With ωB97M-V//ωB97X-D3(BJ), we obtain for gaseous RuH(CH3)(tmm)(CO)2 (tmm: trimethylenemethane) (remark: a species has a lower, rearranged form) a spin multiplicity of the ground state of 1. With ωB97M-V//ωB97X-D3(BJ), we obtain for gaseous RhCp(CO)(NCMe)⁺ (cation of: (acetonitrile)(carbonyl)(cyclopentadienyl)rhodium) a ground-state spin multiplicity (2S + 1) of 2. Calculations on gaseous Mo(OH)4⁺ (cation of: tetrahydroxomolybdenum) with ωB97M-V//ωB97X-D3(BJ) yield a ground-state spin multiplicity (2S + 1) of 2. With ωB97M-V//PBE0-D3(BJ), we obtain for gaseous IrCl3 a ground-state multiplicity of 3. With ωB97M-V//ωB97X-D3(BJ), we obtain for gaseous Nb(NMe2)4⁻ (anion of: tetrakis(dimethylamido)niobium) (remark: a ground state's spin is unsure; the ion is at best metastable) a ground-state spin multiplicity (2S + 1) of 1. Calculations on gaseous WMe4 (name: tetramethyltungsten) with ωB97M-V//ωB97X-D3(BJ) yield a ground-state spin multiplicity (2S + 1) of 3. With ωB97M-V//ωB97X-D3(BJ), we obtain for gaseous GaCl(NH3) (name: amminechlorogallium) a ground-state spin multiplicity (2S + 1) of 1. Calculations on gaseous ZrF(OH)2⁻ (anion of: fluorodihydroxozirconium) with ωB97M-V//ωB97X-D3(BJ) yield a ground-state spin multiplicity (2S + 1) of 1. Calculations on gaseous Ti(NH2)3⁺ (cation of: triamidotitanium) with ωB97M-V//ωB97X-D3(BJ) yield a ground-state spin multiplicity (2S + 1) of 1. With ωB97M-V//ωB97X-D3(BJ), we obtain for gaseous MoO2(CH3C(O)CHC(CH2)O)(acac) (acac: acetylacetonate) a spin multiplicity of the ground state of 2. With ωB97M-V//ωB97X-D3(BJ), we obtain for gaseous GaMe(SMe)⁻ (anion of: (methanethiolato)(methyl)gallium) a ground-state spin multiplicity (2S + 1) of 1. Calculations on gaseous HfCpF2⁻ (anion of: (cyclopentadienyl)difluorohafnium) with ωB97M-V//ωB97X-D3(BJ) yield a ground-state spin multiplicity (2S + 1) of 1. Calculations on gaseous Hf(NMe2)3⁻ (anion of: tris(dimethylamido)hafnium) with ωB97M-V//ωB97X-D3(BJ) (remark: more diffuse functions might bind the anion more) yield a ground-state spin multiplicity (2S + 1) of 1. Calculations on gaseous Fe(PF3)3⁺ (cation of: tris(trifluorophosphine)iron) with ωB97M-V//ωB97X-D3(BJ) yield a ground-state spin multiplicity (2S + 1) of 4. Calculations on gaseous SOCl⁻ (anion of: chlorooxosulfur) with ωB97M-V//ωB97X-D3(BJ) (remark: a ground state's spin is unsure) yield a ground-state spin multiplicity (2S + 1) of 3. Calculations on gaseous CuH(CH3)Cl with ωB97M-V//ωB97X-D3(BJ) (remark: a species has a lower, rearranged form) yield a spin multiplicity of the ground state of 3.